Pd₂AgSn in No. 123 | PBEsol+SOC | density of electronic states g(E) within roughly 0.2 eV on either side of the Fermi level 0.554 states/eV per atom | average vF 5.123 10⁵ m/s
Au₉Li in No. 47 | r2SCAN | density of electronic states g(E) within roughly 0.2 eV on either side of the Fermi level 0.267 states/eV per atom
Ta₃Zr₂Fe₂ in No. 12, +2.4% (001) biaxial strain, out-of-plane dimension fixed | HSE06 | density of electronic states g(E) within roughly 0.2 eV on either side of the Fermi level 0.610 states/eV per atom | E(ε) − E(0) 23.27 meV/atom | mean in-plane stress (negative in compression) 8.305 GPa
MnFe₂ in No. 63 | LDA | density of electronic states g(E) within roughly 0.2 eV on either side of the Fermi level 1.200 states/eV per atom
ordered Ge₀.₅Si₃.₅C in No. 160, -1.5% (11-20) biaxial strain | GFN1-xTB (tight binding) | density of electronic states g(E) within roughly 0.2 eV on either side of the Fermi level 0.070 states/eV per atom
NbZn₂Ge in No. 123 | PBEsol | density of electronic states g(E) within roughly 0.2 eV on either side of the Fermi level 0.563 states/eV per atom | average vF 5.380 10⁵ m/s | Hill shear modulus 50.40 GPa | VRH Young's modulus 134.5 GPa | C11 197.5 GPa | C12 109.5 GPa
Y2TeS in R-3m | vdW-DF3-opt1 | density of electronic states g(E) within roughly 0.2 eV on either side of the Fermi level 0.366 states/eV per atom | average vF 3.828 10⁵ m/s
Nb3Co in P4/mmm, on the lattice of Nb3Ru | AM05 | density of electronic states g(E) within roughly 0.2 eV on either side of the Fermi level 0.899 states/eV per atom | average vF 3.740 10⁵ m/s | spin polarization ratio near the Fermi energy 15.36 % | max. atomic spin moment ms 0.964 μB
Hf₆NO in No. 148, 6 GPa | PBEsol | density of electronic states g(E) within roughly 0.2 eV on either side of the Fermi level 0.506 states/eV per atom
TiZnIn₂ in No. 123 | HSE06 | density of electronic states g(E) within roughly 0.2 eV on either side of the Fermi level 0.271 states/eV per atom | average vF 7.177 10⁵ m/s | Hill shear modulus 53.31 GPa | VRH Young's modulus 134.3 GPa | C11 170.4 GPa | C12 51.50 GPa
Ce₃GeN in No. 221 | PBEsol+SOC | density of electronic states g(E) within roughly 0.2 eV on either side of the Fermi level 1.980 states/eV per atom | max. atomic spin moment ms 0.446 μB | largest orbital moment magnitude on any atom 0.193 μB
Ag₂Al₃ in No. 139 | r2SCAN (remark: doubtful) | density of electronic states g(E) within roughly 0.2 eV on either side of the Fermi level 0.305 states/eV per atom
SrPd₂SnP in No. 107, fixed SrPd₂GeP cell | r2SCAN | density of electronic states g(E) within roughly 0.2 eV on either side of the Fermi level 0.360 states/eV per atom
IrSnSe₄ in No. 10 | r2SCAN+D3(BJ) | density of electronic states g(E) within roughly 0.2 eV on either side of the Fermi level 0.387 states/eV per atom | Hill shear modulus 30.45 GPa | VRH Young's modulus 77.50 GPa | isotropic Poisson ratio (VRH) 0.272 | vL (polycrystal) 3.527 km/s | transverse acoustic velocity vT in polycrystalline form 1.973 km/s
SnWSe4 in C2/m | LDA | density of electronic states g(E) within roughly 0.2 eV on either side of the Fermi level 0.394 states/eV per atom
Mn₂IrCo₂PdGa₂ in No. 115, +2.4% (001) biaxial strain, out-of-plane dimension fixed | r2SCAN | density of electronic states g(E) within roughly 0.2 eV on either side of the Fermi level 0.394 states/eV per atom | spin polarization ratio near the Fermi energy -0.55 % | max. atomic spin moment ms 3.661 μB | mean in-plane stress (negative in compression) 7.924 GPa
Mg3Pd4Pb2 in P-3m1 | HSE06 | density of electronic states g(E) within roughly 0.2 eV on either side of the Fermi level 0.241 states/eV per atom
Hf6NiGa2 in P-62m, -1% uniaxial strain along [0001] | r2SCAN | density of electronic states g(E) within roughly 0.2 eV on either side of the Fermi level 0.911 states/eV per atom | uniaxial tensile stress (negative in compression) -1.788 GPa
ScPt₃Ge in No. 99 | r2SCAN-L | density of electronic states g(E) within roughly 0.2 eV on either side of the Fermi level 0.380 states/eV per atom
Au2AgSn4 in R-3m, at 3 GPa | r2SCAN | density of electronic states g(E) within roughly 0.2 eV on either side of the Fermi level 0.371 states/eV per atom
ZrIr₂Si in No. 63, -2.25% (010) biaxial strain | vdW-DF-cx | density of electronic states g(E) within roughly 0.2 eV on either side of the Fermi level 0.562 states/eV per atom
Y2Ni4AlGe3 in P-4m2, +3% uniaxial strain along [100] | r2SCAN | density of electronic states g(E) within roughly 0.2 eV on either side of the Fermi level 0.572 states/eV per atom | E(ε) − E(0) 6.548 meV/atom | uniaxial tensile stress (negative in compression) 4.306 GPa
ZrVSi in No. 189 | PBEsol | density of electronic states g(E) within roughly 0.2 eV on either side of the Fermi level 1.055 states/eV per atom | spin polarization ratio near the Fermi energy 30.99 % | max. atomic spin moment ms 0.290 μB
Cr₂Pd₃Pt₅ in No. 6, spin-paired calculation | r2SCAN | density of electronic states g(E) within roughly 0.2 eV on either side of the Fermi level 1.107 states/eV per atom | energy difference ΔE relative to the ferromagnetically initialised solution 862.3 meV per Cr atom